DFT results

Crystal & Symmetry & Case & Functional & Remark & Isotropic ⁶⁷Zn hyperfine coupling a [MHz] & Axial ⁶⁷Zn hyperfine coupling b (A∥ = a + 2b) [MHz] \\
\hline
wurtzite ZnO & P63mc & Na on Zn's site next to Na on Zn's site, charge -1, spin 1/2, about Cs symmetry, nucleus: Zn with 4 O at 1.96 to 1.98 Å, 4.81 Å from the atom with the most spin, mean of 2 alike & r2SCAN on HSE06 geometries & the isotropic part lacks core polarization & -3.07 & 0.33 \\
ZnGaInO4 & P2/m & Li–F defect pair (Li_Zn–F_i), Ga and Zn ordered in rows, charge +1, spin 3/2, about C1 symmetry, nucleus: Zn with 4 O at 1.94 to 1.98 Å, 4.22 Å from the atom with the most spin & r2SCAN on HSE06 geometries & the isotropic part lacks core polarization & -7.88 & 1.00 \\
bixbyite In2O3 & - & Zn–Zn defect pair (Zn_In–Zn_In), charge -1, spin 1/2, on the In site with 6 O at a mean 2.18 Å and the In site with 6 O at a mean 2.19 Å, about C1 symmetry, nucleus: Zn with 6 O at 2.07 to 2.25 Å, part of the defect, 2.07 Å from the atom with the most spin & DD-PBE0 on HSE06 geometries & this charge is never the stable one; the isotropic part lacks core polarization & -25.3 & 1.76 \\
corundum (Al2O3) & - & Zn–Zr defect pair (Zn_Al–Zr_Al), charge -1, spin 1/2, about C1 symmetry, nucleus: Zn with 6 O at 1.91 to 2.24 Å, part of the defect, 2.82 Å from the atom with the most spin & PBEsol on HSE06 geometries & the isotropic part lacks core polarization & 4.80 & 0.46 \\
3C-SiC & F-43m & Zn on Si's site, 3C polytype, charge -1, spin 1/2, about C3v symmetry, nucleus: Zn with 4 C at 2.01 to 2.19 Å, part of the defect, 2.19 Å from the atom with the most spin & PBEsol on HSE06 geometries & the isotropic part lacks core polarization & -11.3 & 10.4 \\
rutile TiO2 & P4_2/mnm & substitutional Zn on the Ti site, charge -1, spin 1/2, about Cs symmetry, nucleus: Zn with 6 O at 2.05 to 2.11 Å, part of the defect, 2.11 Å from the atom with the most spin & r2SCAN on HSE06 geometries & this charge is never the stable one; the isotropic part lacks core polarization & -10.7 & -0.68 \\
monoclinic ZrO2 & P21/c & Zn on Zr's site, charge -1, spin 1/2, about C1 symmetry, nucleus: Zn with 3 O at 2.00 to 2.05 Å, part of the defect, 2.6 Å from the atom with the most spin & HSE06 & this charge is never the stable one; the isotropic part lacks core polarization & -12.5 & 0.96 \\
wurtzite AlN & P63mc & Zn on Al's site next to interstitial H, charge -1, spin 1/2, about Cs symmetry, nucleus: Zn with 4 N at 2.01 to 2.04 Å, part of the defect, 2.37 Å from the atom with the most spin & HSE06 & this charge is never the stable one; the isotropic part lacks core polarization & 2.80 & 0.28 \\